When FeVWO7 [P-1, triclinic] is calculated with r2SCAN+U, the density is 3.79 g/cm³.